RbNaTe (No. 129); DFT (r2SCAN); volumetric mass density 3.480 g/cm3; average nearest-neighbor distance ⟨dNN⟩ 3.334 angstrom; a 5.186 angstrom; unit cell dimension c 8.378 angstrom; mean Na-site bond distance (CN = 4) 3.143 angstrom
LaSbS2F2 (No. 31); r²SCAN+D3(BJ); volumetric mass density 5.250 g/cm3; average nearest-neighbor distance ⟨dNN⟩ 2.449 angstrom; a 3.957 angstrom; b 6.935 angstrom; unit cell dimension c 8.363 angstrom; mean La-site bond distance (CN = 6) 2.682 angstrom
ordered Mg1.5Zn0.5SiO4 (No. 166); DFT (r2SCAN); volumetric mass density 4.056 g/cm3; average nearest-neighbor distance ⟨dNN⟩ 1.778 angstrom; a 5.736 angstrom; unit cell dimension c 13.90 angstrom; mean Si-site bond distance (CN = 4) 1.662 angstrom
MgHg2Cd3S3Te3 (No. 157); DFT (r2SCAN); volumetric mass density 5.757 g/cm3; average nearest-neighbor distance ⟨dNN⟩ 2.604 angstrom; a 7.583 angstrom; unit cell dimension c 7.193 angstrom; mean bond length at the Mg site for 4-fold coordination 2.655 angstrom; mean bond length at the Hg site for 4-fold coordination 2.737 angstrom
Cd2YAsO6 (No. 146); DFT (r2SCAN); volumetric mass density 6.654 g/cm3; average nearest-neighbor distance ⟨dNN⟩ 1.957 angstrom; a 5.476 angstrom; unit cell dimension c 13.97 angstrom; mean As-site bond distance (CN = 6) 1.849 angstrom
ZnSc2GeN4 (No. 6); DFT (r2SCAN); volumetric mass density 4.544 g/cm3; average nearest-neighbor distance ⟨dNN⟩ 1.946 angstrom; a 5.217 angstrom; b 3.336 angstrom; unit cell dimension c 5.962 angstrom; conventional unit-cell parameter β 90.17 degrees
PtPbSe (No. 29); DFT (r2SCAN); volumetric mass density 12.01 g/cm3; average nearest-neighbor distance ⟨dNN⟩ 2.631 angstrom; a 6.445 angstrom; b 6.406 angstrom; unit cell dimension c 6.446 angstrom; mean Pb-site bond distance (CN = 4) 2.762 angstrom
FeO (No. 63); DFT (PBEsol); volumetric mass density 5.539 g/cm3; a 3.443 angstrom; b 5.968 angstrom; unit cell dimension c 4.192 angstrom [experimental value: FeO (wüstite, NaCl type, Fm-3m): density = 5.7 g/cm³ (iron-deficient Fe1-xO)]